First-principles data

formula, space group, case, functional, result
Nb2RhAu2, "Immm, #71", -, DFT (LDA), density of states N(E) averaged over approximately E_F ± 0.4 eV 0.730 states/eV per atom
CaCu6Al6, "C2/m, #12", -, AM05, density of states N(E) averaged over approximately E_F ± 0.4 eV 0.283 states/eV per atom
Sc2TiMnSi2, P-4m2, "Cr substituting for Mn, 1 in 4", DFT (PBEsol), density of states N(E) averaged over approximately E_F ± 0.4 eV 0.859 states/eV per atom; electron spin polarization in an energy window around E_F -2.77 %; net spin magnetic moment per cell 2.454 Bohr magnetons; largest single-site spin moment (m_max) 1.316 Bohr magnetons
PdRh2Se4, "Fd-3m, #227", "Ru atom occupying a Rh lattice site (RuRh), 12.5% Ru-doped", DFT (r2SCAN), density of states N(E) averaged over approximately E_F ± 0.4 eV 0.550 states/eV per atom
Au10Zn2Bi, "P-1, #2", "neutral Zn vacancy (VZn), 26-atom host supercell", HSEsol, density of states N(E) averaged over approximately E_F ± 0.4 eV 0.302 states/eV per atom
kotulskite (PdTe), P63/mmc, "Ge substituting for Pd, 1 in 16", DFT (r2SCAN), density of states N(E) averaged over approximately E_F ± 0.4 eV 0.513 states/eV per atom
monoclinic CoSb2, P21/c, -, optPBE-vdW, density of states N(E) averaged over approximately E_F ± 0.4 eV 0.287 states/eV per atom
ScCo4Al8, "I4/mmm, #139", "neutral Sc antisite on the Co site (ScCo), 26-atom host supercell", r2SCAN+rVV10, density of states N(E) averaged over approximately E_F ± 0.4 eV 0.510 states/eV per atom